DFT results

formula; symmetry; system; theory; remark; static dielectric constant ε_0; expt.
wurtzite BeO; P63mc; +1% uniaxial strain along [1-100]; PBEsol; -; 7.2; unstrained BeO (P63mc): static permittivity = 6.4 (ceramic, 298 K)
zinc-blende MgSe; -; -; PBEsol; -; 7.2; -
Y₂TeH₄; #166; -; r²SCAN+D3(BJ); -; 17.0; -
strontium calcium sulfide (Sr₄CaS₅); #139; -; PBEsol; -; 12.2; -
BeCdGeS₃O; #1; +2% biaxial strain parallel to (010), zero out-of-plane strain; PBEsol; -; 10.3; -
strontium lutetium silver fluoride (Sr₂LuAgF₈); #139; -; PBEsol; -; 8.7; -
LiHS; #40; -; LDA; -; 6.3; -
cesium sodium lithium fluoride (Cs₂Na₃LiF₆); #5; -; r2SCAN; -; 8.7; -
Cs2SiAs2; Ibam; -; PBEsol; -; 10.7; -
Hf₃Ge₃N₈; #166; -; PBEsol; -; 26.2; -
K₂YO₆I; #225; -; PBEsol; -; 13.4; -
SrAgSCl; P4/nmm; -2.4% uniaxial strain along [001]; PBEsol; doubtful; 25.2; -
Mg3HgS2SeTe; Cm; -; PBEsol; doubtful; 10.1; -
magnesium thallium indium chloride (MgTlInCl₄); #8; -; r2SCAN; -; 16.6; -
Sr2Al2Si2PN5; P1; -; r2SCAN; -; 13.6; -
yttrium indium bismuth oxide (Y₂InBiO₇); #40; -; r2SCAN; -; 19.3; -
CsHS; P21/m; on the lattice of CsHSe; r²SCAN+D3(BJ)-ATM; -; 7.4; -
In2LuAlSe5S; P1; -; PBEsol; doubtful; 22.1; -
BeCdSnSiP₄; #82; -; PBEsol; -; 13.5; -
Cu₄Zn₂Si₂Se₅S₃; #1; -; PBEsol; doubtful; 10.8; -
sodium barium tin oxide (Na₂BaSnO₄); #121; -; r2SCAN; -; 12.4; -
Ba2CdB2O6; C2/m; -; r2SCAN; -; 11.9; -
yttrium selenide (Y₂Se₃); #15; -; r2SCAN; -; 16.5; -
LiCdBiF6; P3; -; PBEsol; doubtful: two programs disagree under PBEsol; 24.9; -
NaO; P63/mmc; -; LDA; -; 6.3; -
rubidium scandium magnesium bromide (RbScMgBr₆); #149; -; PBEsol; -; 6.8; -
CdHOBr; #186; -; r²SCAN+D3(BJ); -; 8.7; -
CaGe₄O₉; #5; -; PBEsol; -; 14.0; -
calcium zinc oxide (CaZn₅O₆); #21; -; PBEsol; doubtful; 9.5; -
CsNaPH; P3m1; at 2 GPa; PBEsol; -; 9.5; -
KNaLi2Be4Sb3P; Cm; -; r2SCAN; doubtful: this method may have relaxed the cell to another structure than the given one; 13.7; -
cesium barium tantalum oxide (CsBa₂TaO₅); #71; -; PBEsol; doubtful: two programs disagree under PBEsol; 34.7; -